Calculated properties

WSi2, step along [1-10] on the (110) surface, C11b structure, unreconstructed, one layer high, from the vicinal (3 3 -2) surface with terraces 11.7 Å wide, lowest-energy edge termination in PBEsol at midway chemical potentials, whose least coordinated atom is Si with 5 neighbours, with 1 more Si atom per period than the crystal and its terraces would have by LDA on rescaled PBEsol geometries (remark: the same calculation in r2SCAN+rVV10 missed its lab check; not converged with the slab's thickness or the k-mesh; the unreconstructed terrace may be unstable against steps) → step energy per repeat unit at the midpoint of the pure-element chemical potential limits -94 meV, step energy per unit length at chemical potentials midway between the pure-element limits -20.7 meV/Å, step energy per repeat unit under W-rich conditions (Δμ_W = 0 relative to elemental W) 230 meV, step energy per repeat unit under Si-rich conditions (Δμ_Si = 0 relative to elemental Si) -418 meV
CoSi<sub>2</sub>, type-B ledge (close-packed, with a triangular microfacet as its riser) on the (111)-oriented surface, fluorite phase, monolayer step from vicinal (110), unreconstructed 4.3 Å terraces topped by an intact Si-Co-Si triple layer, edge termination ranked second in stability by PBEsol at the middle of the chemical potential range, its most undercoordinated atom Si with 3 neighbors, 1 extra Si per repeat unit beyond bulk and terraces by RPBE on rescaled PBEsol geometries (remark: the same calculation in r2SCAN+rVV10 missed its lab check) → step energy per repeat unit at the midpoint of the pure-element chemical potential limits 1322 meV, step energy per unit length at chemical potentials midway between the pure-element limits 347.3 meV/Å, step energy per repeat unit under Co-rich conditions (Δμ_Co = 0 relative to elemental Co) 1640 meV, step energy per repeat unit under Si-rich conditions (Δμ_Si = 0 relative to elemental Si) 1005 meV
Ir (space group Fm-3m), type-B ledge (close-packed, with a triangular microfacet as its riser) on the (111)-oriented surface, non-reconstructed (331) vicinal slab, 1 ML step height, 5.5 Å terrace width by RPBE on rescaled PBEsol geometries (remark: the same calculation in r2SCAN+rVV10 missed its lab check) → ledge formation energy per edge repeat unit 549 meV, E<sub>step</sub> per unit length 199.7 meV/Å
Al (space group Fm-3m), [010]-oriented step edge on the (100) face, non-reconstructed (401) vicinal slab, 1 ML step height, 8.0 Å terrace width by r2SCAN+rVV10 on rescaled PBEsol geometries (remark: this method missed its lab check; not converged with the slab's thickness or the k-mesh) → ledge formation energy per edge repeat unit 247 meV, E<sub>step</sub> per unit length 62.1 meV/Å